Computed values

## amorphous InGaZnO4 (cooled at 3 K/ps), Ga atom (bonded to 4 O; 2.78 Å from the defect) at an O vacancy holding one H (charge -1; as H on metal; the missing O was bonded to 1 In, 1 Ga and 1 Zn; nearest metals In at 1.7 Å, Ga at 1.8 Å, Zn at 2.1 Å, Zn at 2.8 Å and Ga at 3.1 Å)
DFT-r2SCAN results
remark: such values missed their lab check; a learned potential made the glass; metals trap two of the electrons, and in HSE06 such forms are almost never as stable as charge +1
quadrupole interaction constant C_Q of the ⁷¹Ga nucleus: 31.7 MHz
asymmetry parameter of the nuclear quadrupole interaction: 0.83

## Ga2O3 (amorphous), Ga atom (bonded to 5 O at 1.87 to 2.08 Å), defect-free, melt-quenched sample 1
r²SCAN with semicore states results
remark: such values missed their lab check; a learned potential made the glass
quadrupole interaction constant C_Q of the ⁷¹Ga nucleus: 7.9 MHz